shorted MIM structure with TiN(001) plates and a (001)-oriented P4mm BaTiO3 insulator, 16 cation planes thick, ending in TiO2 below and BaO above, rock-salt TiN strained to fit the film, abrupt single-domain model / LDA on r2SCAN+rVV10 geometries (remark: not checked against measurements; the electrode is strained by up to 6.1%; carriers spilled into the film in r2SCAN+rVV10, so barriers and fields reflect a pinned band edge, not the interface; rough, as the potential in the film isn't linear; such voltages were far off in lab checks, mostly with the wrong sign) / V_bi at D = 0 (top electron barrier minus bottom) -0.30 V
loss of one O atom from adsorbed CHCO to the Ni(111) surface, leaving CHC* and O* / harmonic transition-state theory on r2SCAN+rVV10//rev-vdW-DF2 (remark: the same calculation in rev-vdW-DF2 missed its lab check on barriers) / 200 °C forward rate constant, log10(k/s⁻¹) -6.0 / 300 °C forward rate constant, log10(k/s⁻¹) -2.8 / 400 °C forward rate constant, log10(k/s⁻¹) -0.5 / 300 °C reverse rate constant per site at unit coverages, log10(k/s⁻¹) -4.0
Ni(PF3)3 adsorbed on Ni/Si-terminated NiSi(010) (axes b < a < c) / r2SCAN+rVV10//rev-vdW-DF2 (remark: the same calculation in rev-vdW-DF2 missed its lab check; the surface itself rearranges) / formation energy referenced to solid Ni and gas-phase HF, PH3 and H2 -7.83 eV
delta-Al3Ni2 (P-3m1), (10-10) surface orientation, [-12-10] transport direction, no grain boundaries, purely diffuse surface scattering / r2SCAN + a Boltzmann size-effect model (remark: not checked against measurements; its bulk resistivity comes from a calculation that missed its lab check) / film resistivity ρ at t = 5 nm, T = 295 K 15.8 μΩ-cm / film resistivity ρ at t = 10 nm, T = 295 K 10.6 μΩ-cm / film resistivity ρ at t = 20 nm, T = 295 K 7.66 μΩ-cm